Relaxed structures from a DFT study of interstitial C near the interface of nitrided SiO2 on the polar faces of 4H-SiC

They can include metastable forms and reference structures, such as a clean host or a free molecule. Learned potentials proposed many of the starting structures, and made any amorphous part.

A periodic cell (C167H6N26O124Si244, charge +2), relaxed in HSE06:
567
Lattice="10.6704 11.089 0 -11.524 11.089 0 -0.4669 -0.38 26.8402" pbc="T T T"
C 7.559 11.78 0.554
C 3.286 7.284 0.708
C 0.2 7.939 0.706
C -3.555 11.75 0.657
C -9.498 13.143 0.73
C 1.614 13.14 0.741
C 2.855 18.373 0.705
C -0.235 19.009 0.692
C -0.973 2.934 0.816
C -4.769 6.516 0.769
C -1.414 13.992 0.801
C -5.189 17.594 0.764
C 1.208 5.053 0.882
N -2.73 8.785 0.921
N 8.369 8.774 0.907
N -5.695 9.553 0.91
N 5.402 9.556 0.892
N -0.567 10.961 0.924
N 10.543 10.958 0.915
N 4.578 12.457 0.949
C 0.772 16.132 0.87
N -1.855 5.818 1.031
N -8.65 10.238 0.961
N 2.447 10.239 0.964
N -6.519 12.457 0.951
N -4.43 14.672 0.975
N 6.666 14.69 0.991
N -7.334 15.364 0.994
N 3.763 15.364 0.995
N -2.28 16.898 1.024
Si -6.082 7.839 1.324
Si 5.024 7.846 1.308
Si -4.016 9.964 1.349
Si 7.101 9.998 1.276
Si 9.3 12.213 1.325
Si 1.556 19.625 1.348
Si -1.484 20.364 1.311
Si 0.758 3.326 1.445
Si 2.939 5.51 1.446
Si -3.058 7.059 1.434
Si 1.991 8.54 1.358
Si -1.053 9.27 1.354
Si -6.97 10.745 1.4
Si 4.141 10.749 1.39
Si -9.953 11.404 1.38
Si 1.159 11.403 1.39
Si -1.785 12.21 1.386
Si -4.872 12.992 1.419
Si 6.256 12.982 1.37
Si -7.774 13.673 1.391
Si 3.342 13.67 1.4
Si 0.335 14.408 1.438
Si 2.511 16.594 1.438
Si -3.482 18.157 1.424
Si -2.327 4.126 1.456
Si -0.166 6.24 1.493
Si -2.751 15.216 1.45
Si -5.689 15.859 1.453
Si 5.412 15.858 1.454
Si -0.595 17.326 1.491
C -6.112 7.765 3.226
C 4.991 7.765 3.215
C 1.989 8.49 3.247
C -0.976 9.231 3.243
C -3.976 10.014 3.238
C 7.127 10.022 3.199
C 9.255 12.215 3.225
C 1.558 19.577 3.241
C -1.401 20.318 3.22
C 0.743 3.327 3.308
C -2.269 4.081 3.317
C 2.88 5.557 3.309
C -0.123 6.281 3.338
C -3.124 7.05 3.301
C -6.961 10.726 3.276
C 4.139 10.725 3.269
C -9.949 11.461 3.264
C 1.147 11.46 3.269
C -1.845 12.212 3.256
C -4.82 12.938 3.281
C 6.283 12.938 3.256
C -7.815 13.673 3.279
C 3.285 13.673 3.282
C 0.311 14.412 3.3
C -2.696 15.164 3.311
C -5.668 15.907 3.314
C 5.426 15.912 3.316
C 2.447 16.645 3.303
C -0.552 17.365 3.335
C -3.548 18.137 3.292
Si 0.296 1.598 3.898
Si 2.449 3.824 3.929
Si -0.553 4.553 3.939
Si -3.544 5.319 3.939
Si 4.581 6.057 3.919
Si 1.589 6.779 3.926
Si -1.412 7.526 3.93
Si -4.408 8.28 3.897
Si 6.697 8.292 3.875
Si -7.398 8.997 3.886
Si 3.709 8.998 3.881
Si 0.723 9.73 3.897
Si -2.263 10.474 3.886
Si 8.836 10.48 3.857
Si -5.26 11.22 3.915
Si 5.849 11.223 3.893
Si -8.245 11.953 3.913
Si 2.861 11.951 3.911
Si -0.124 12.687 3.911
Si -3.122 13.439 3.921
Si 7.979 13.433 3.903
Si -6.107 14.177 3.925
Si 5.001 14.172 3.914
Si 2.023 14.912 3.925
Si -0.981 15.642 3.938
Si -3.97 16.412 3.936
Si 4.149 17.142 3.922
Si 1.158 17.869 3.923
Si -1.838 18.621 3.919
Si 0.29 20.821 3.887
C 0.299 1.602 5.786
C 2.446 3.83 5.808
C -0.55 4.563 5.812
C -3.543 5.319 5.814
C 4.58 6.058 5.802
C 1.587 6.786 5.809
C -1.412 7.532 5.807
C -4.407 8.275 5.792
C 6.693 8.278 5.778
C -7.391 8.999 5.787
C 3.71 8.999 5.783
C 0.726 9.731 5.786
C -2.264 10.474 5.777
C 8.835 10.475 5.76
C -5.253 11.222 5.804
C 5.848 11.222 5.79
C -8.237 11.959 5.801
C 2.862 11.957 5.798
C -0.127 12.691 5.793
C -3.115 13.436 5.802
C 7.984 13.434 5.792
C -6.095 14.179 5.805
C 5.005 14.178 5.798
C 2.017 14.919 5.804
C -0.978 15.652 5.812
C -3.968 16.408 5.812
C 4.149 17.146 5.803
C 1.158 17.876 5.807
C -1.838 18.622 5.801
C 0.298 20.821 5.781
Si 0.735 3.329 6.416
Si -2.265 4.078 6.413
Si 2.876 5.559 6.424
Si -0.128 6.298 6.419
Si -3.121 7.042 6.431
Si -6.109 7.777 6.43
Si 4.994 7.78 6.425
Si 2.009 8.508 6.431
Si -0.979 9.251 6.425
Si -3.973 9.992 6.424
Si 7.128 9.994 6.411
Si -6.962 10.724 6.428
Si 4.142 10.724 6.42
Si -9.945 11.454 6.407
Si 1.156 11.454 6.409
Si -1.835 12.195 6.408
Si 9.262 12.193 6.399
Si -4.821 12.946 6.432
Si 6.28 12.943 6.422
Si -7.8 13.685 6.424
Si 3.3 13.685 6.417
Si 0.308 14.421 6.418
Si -2.693 15.171 6.418
Si -5.673 15.91 6.432
Si 5.423 15.907 6.429
Si 2.446 16.648 6.423
Si -0.557 17.39 6.417
Si -3.547 18.136 6.425
Si 1.577 19.598 6.432
Si -1.408 20.343 6.418
C -1.406 1.101 8.275
C 0.738 3.334 8.295
C -2.269 4.087 8.281
C -5.25 4.82 8.314
C 2.88 5.561 8.3
C -0.132 6.306 8.29
C -3.116 7.043 8.317
C -6.107 7.776 8.317
C 4.993 7.776 8.314
C -9.092 8.51 8.327
C 2.008 8.509 8.325
C -0.976 9.258 8.312
C -3.971 9.993 8.311
C 7.128 9.993 8.303
C -6.959 10.726 8.32
C 4.14 10.725 8.313
C -9.938 11.451 8.285
C 1.159 11.452 8.284
C -1.834 12.192 8.281
C 6.28 12.949 8.308
C -4.818 12.951 8.316
C -7.79 13.691 8.299
C 3.307 13.691 8.292
C 0.31 14.425 8.295
C -2.697 15.178 8.286
C -5.675 15.91 8.318
C 2.451 16.65 8.298
C -0.56 17.397 8.29
C -3.542 18.133 8.315
C -1.404 20.348 8.309
Si -1.003 2.835 8.865
Si -3.965 3.591 8.934
Si 1.166 5.094 8.891
Si -1.828 5.802 8.932
Si -4.825 6.545 8.946
Si -2.684 8.77 8.941
Si 5.422 9.494 8.947
Si -11.638 10.982 8.937
Si -0.54 10.982 8.936
Si -3.537 11.718 8.938
Si 7.562 11.716 8.933
Si -6.527 12.454 8.947
Si 4.572 12.454 8.938
Si -9.487 13.165 8.892
Si 1.61 13.166 8.888
Si -1.43 13.928 8.867
Si -4.392 14.682 8.942
Si 3.718 15.415 8.95
Si 0.738 16.185 8.891
Si -2.255 16.894 8.935
Si -5.25 17.636 8.948
Si -3.11 19.861 8.941
Si -7.81 7.277 8.961
Si 3.29 7.278 8.96
Si 0.295 8.018 8.951
Si -5.678 9.493 8.951
Si -8.667 10.234 8.962
Si 2.432 10.233 8.957
Si -7.379 15.415 8.954
Si -0.134 19.11 8.954
C -1.008 2.837 10.711
C 1.621 13.157 10.746
C -1.435 13.928 10.713
C -3.956 3.599 10.825
C 1.168 5.109 10.75
C -1.824 5.802 10.829
C -4.82 6.547 10.839
C -2.679 8.781 10.831
C -5.681 9.485 10.849
C 5.417 9.486 10.846
C -11.626 10.994 10.84
C -0.531 10.993 10.836
C -3.533 11.725 10.832
C 7.566 11.723 10.827
C -6.528 12.457 10.842
C 4.568 12.456 10.83
C -9.472 13.157 10.752
C -4.383 14.689 10.835
C 0.742 16.2 10.75
C -2.249 16.893 10.835
C -5.246 17.637 10.842
C -3.105 19.871 10.832
C -7.816 7.271 10.866
C 3.282 7.273 10.867
C 0.284 8.015 10.855
C -8.669 10.23 10.873
C 2.426 10.23 10.866
C -7.374 15.42 10.861
C 3.722 15.419 10.856
C -0.144 19.108 10.861
Si 0.736 3.335 11.141
Si 0.31 14.427 11.139
Si -1.384 1.146 11.43
Si -2.229 4.066 11.429
Si -3.105 7.049 11.429
Si -3.976 10.001 11.446
Si 7.123 10.002 11.45
Si -1.81 12.237 11.424
Si -4.821 12.965 11.443
Si 6.276 12.963 11.431
Si -2.654 15.157 11.435
Si -3.53 18.141 11.434
Si -5.229 4.823 11.472
Si 2.846 5.543 11.49
Si -0.121 6.277 11.482
Si -6.11 7.753 11.492
Si 4.988 7.756 11.494
Si -9.11 8.496 11.49
Si 1.985 8.498 11.486
Si -0.971 9.279 11.46
Si -6.952 10.728 11.467
Si 4.144 10.729 11.458
Si -9.929 11.487 11.507
Si 1.167 11.486 11.499
Si -7.816 13.694 11.467
Si 3.28 13.691 11.457
Si -5.656 15.916 11.478
Si 2.42 16.632 11.491
Si -0.543 17.368 11.488
Si -1.401 20.373 11.474
C 0.739 3.332 12.864
C 0.313 14.424 12.863
C -1.364 1.177 13.325
C -2.191 4.056 13.344
C -3.095 7.065 13.293
C -3.979 10.013 13.333
C 7.116 10.014 13.335
C 4.141 10.718 13.347
C -1.788 12.265 13.318
C -4.832 12.979 13.319
C 6.261 12.977 13.298
C -3.519 18.154 13.299
C -5.187 4.836 13.385
C 2.823 5.509 13.429
C -0.133 6.256 13.435
C -6.125 7.726 13.412
C 4.969 7.729 13.418
C -9.126 8.489 13.376
C 1.964 8.492 13.375
C -0.973 9.31 13.365
C -6.948 10.716 13.363
C -7.828 13.712 13.38
C 3.264 13.706 13.364
C -2.615 15.145 13.354
C -5.614 15.93 13.392
C 2.402 16.596 13.431
C -0.549 17.345 13.441
C -1.404 20.409 13.382
C -9.922 11.514 13.499
C 1.169 11.513 13.49
Si 0.361 1.846 13.889
Si -2.686 2.365 13.905
Si 2.211 3.743 13.884
Si -0.373 4.385 13.887
Si -3.429 5.336 13.909
Si -1.419 7.59 13.944
Si -7.41 8.984 13.931
Si 3.683 8.993 13.924
Si -2.272 10.548 13.895
Si 8.809 10.562 13.935
Si -5.253 11.253 13.944
Si 5.836 11.255 13.935
Si -0.062 12.937 13.883
Si -3.103 13.453 13.911
Si 1.789 14.83 13.879
Si -0.794 15.478 13.889
Si -3.855 16.429 13.919
Si -1.838 18.678 13.948
Si -6.539 5.967 14.047
Si -4.394 8.267 13.959
Si 6.705 8.271 13.965
Si -8.176 11.987 14.01
Si 2.914 11.984 13.999
Si -6.093 14.231 13.99
Si 4.999 14.221 13.972
Si 4.552 5.97 14.05
Si 1.558 6.737 14.069
Si -10.373 9.752 14.068
Si 0.716 9.757 14.064
Si 1.144 17.826 14.086
C 0.731 3.308 15.178
C 0.309 14.396 15.176
H -4.379 8.269 15.44
H 6.721 8.268 15.445
O -2.701 2.21 15.542
O -3.133 5.468 15.524
O 3.464 8.973 15.546
O -2.478 10.705 15.539
O -3.565 16.547 15.535
O -7.61 8.941 15.554
O 8.562 10.754 15.569
O -7.833 12.072 15.631
O 3.225 12.067 15.623
O -3.086 13.266 15.559
O 4.549 5.681 15.693
N -1.602 7.804 15.664
N -5.168 11.505 15.708
N 5.889 11.511 15.679
N 4.953 14.2 15.733
O 4.142 16.778 15.69
N -2.001 18.872 15.66
N 1.597 6.817 15.844
N 0.712 9.462 15.832
N -6.109 14.215 15.76
N 0.315 20.53 15.817
N 1.203 17.892 15.872
Si -3.524 11.812 16.132
Si 7.511 11.866 16.17
H 0.711 3.283 16.266
Si -8.967 8.446 16.292
Si 2.114 8.444 16.263
Si -6.42 12.576 16.282
Si 4.646 12.564 16.271
H 0.292 14.371 16.264
Si -2.105 6.337 16.412
Si -2.542 17.431 16.422
O -0.737 5.474 16.7
Si -0.654 8.812 16.696
Si -6.495 15.61 16.736
Si 4.605 15.588 16.708
O -1.18 16.558 16.735
Si -1.043 19.878 16.689
Si 0.595 6.303 17.174
Si 0.177 17.368 17.188
O -4.935 5.15 17.687
O -2.857 6.784 17.743
O -0.001 7.734 17.729
O -3.337 11.802 17.727
O 7.524 12.009 17.746
O -5.428 16.337 17.742
O -3.335 17.919 17.714
O -0.373 18.808 17.726
O 2.602 8.319 17.782
O -8.487 8.458 17.82
O -7.574 15.016 17.838
O 3.523 15.047 17.833
O -1.781 20.769 17.821
O -1.397 9.731 17.887
O -6.56 12.611 17.907
O 4.504 12.625 17.89
Si -4.199 6.325 18.491
Si -4.705 17.581 18.48
O 1.142 5.705 18.604
O -5.134 7.652 18.628
O 5.885 7.81 18.593
O 0.709 16.775 18.629
Si -7.539 13.655 18.718
Si 3.6 13.694 18.725
O 0.294 0.625 18.766
O -9.022 13.053 18.85
O -0.211 11.859 18.892
O 2.101 13.092 18.868
O 1.927 10.389 19.111
Si -3.971 11.55 19.142
O -4.986 10.327 19.236
Si -1.058 10.533 19.214
Si 10.006 10.474 19.195
Si 7.218 11.532 19.242
Si 2.442 8.856 19.27
O 6.018 10.441 19.282
Si -8.592 8.878 19.355
O -8.981 10.441 19.41
Si -9.806 11.833 19.521
Si 1.33 11.843 19.459
Si -5.52 8.818 19.658
Si 5.493 8.953 19.677
O 8.579 10.873 19.766
O -4.296 12.956 19.819
O -3.655 5.82 19.918
O 3.899 8.939 19.937
Si 0.676 6.411 20.023
O -7.087 8.811 19.971
O -2.512 11.09 20.036
O -4.153 17.209 19.951
Si 0.25 17.525 20.03
O -0.961 6.259 20.128
O 1.428 7.876 20.083
O 7.019 12.875 20.11
O -1.399 17.473 20.105
O 1.067 18.946 20.111
O -7.011 13.802 20.233
O 4.173 13.858 20.217
O -2.731 15.142 20.441
O -0.389 9.819 20.52
O -0.797 20.933 20.547
Si -2.762 16.775 20.645
Si -2.291 5.545 20.748
O -2.156 3.927 20.894
O -4.694 8.507 21.012
Si -3.733 14.004 20.953
O 6.161 8.536 21.076
O 1.192 11.867 21.087
O -10.131 12.014 21.112
Si -3.165 2.73 21.336
O 1.182 5.702 21.393
O 0.687 16.77 21.403
Si -6.431 13.73 21.724
Si 4.718 13.688 21.727
O -5.037 14.576 21.7
Si -10.884 10.732 21.799
Si 0.304 10.689 21.752
Si -2.47 11.494 21.759
O -2.873 13.017 21.918
O 6.121 14.484 21.875
O 7.636 10.41 22.143
O -2.546 6.191 22.202
O -5.973 12.24 22.211
O 5.048 12.155 22.154
O -2.95 17.073 22.213
Si -4.51 9.182 22.439
O -3.52 10.481 22.371
O -1.036 11.315 22.423
O -2.456 1.84 22.489
Si 6.618 9.208 22.45
O -0.559 0.08 22.764
O -9.794 10 22.756
O -7.517 14.215 22.783
O 3.593 14.187 22.755
O 1.163 9.925 22.86
Si 1.286 5.789 22.997
O -5.886 9.757 23.016
Si 8.549 11.424 22.991
Si 0.832 16.832 23.008
O 7.353 8.096 23.31
O 5.364 9.807 23.267
O -3.82 8.169 23.436
O 1.839 4.373 23.508
Si -3.375 6.611 23.494
O 2.332 6.924 23.463
Si -6.215 11.264 23.47
Si 4.879 11.316 23.528
O 1.44 15.426 23.489
Si -3.796 17.641 23.451
O 1.84 18.002 23.471
O -4.692 5.707 23.691
O -5.134 16.756 23.677
O -0.098 6.112 23.758
O 3.3 11.278 23.805
O -0.547 17.074 23.796
O -7.743 11.332 23.89
Si 3.176 3.678 24.048
Si 2.788 14.743 24.023
Si -9.042 10.396 24.138
Si 2.049 10.357 24.173
O -6.539 7.318 24.623
O 8.186 11.104 24.553
O 4.589 7.315 24.678
O -5.21 11.609 24.738
O 4.186 4.693 24.79
Si -5.818 5.879 24.831
Si 5.293 5.864 24.838
O -2.446 6.598 24.791
Si -8.133 7.531 24.779
Si 2.996 7.517 24.801
O -1.765 9.665 24.824
O 5.704 11.948 24.789
O 3.773 15.778 24.773
O -2.906 17.615 24.78
O -8.525 9.077 24.884
O 2.569 9.052 24.924
Si -0.978 6.052 25.115
C -2.615 10.331 25.079
O 1.117 11.229 25.148
O -9.988 11.253 25.11
O -8.883 13.647 25.077
O 2.277 13.621 25.073
Si -1.458 17.056 25.128
O -0.049 2.187 25.23
O -3.027 13.005 25.207
O -0.39 13.267 25.223
O -2.827 2.354 25.362
O -1.72 15.457 25.448
O -1.163 4.479 25.477
Si 7.172 11.943 25.517
Si 1.423 1.671 25.696
Si -3.954 11.781 25.701
Si 1.072 12.75 25.715
Si -1.373 2.912 25.842
Si -1.75 13.892 25.822
O 2.542 6.718 26.142
O -0.312 7.147 26.148
O 2.121 17.829 26.136
O -5.01 5.925 26.218
O -5.416 16.956 26.222
O -0.759 18.142 26.153
H 0.778 4.68 26.632
H 0.345 15.765 26.619
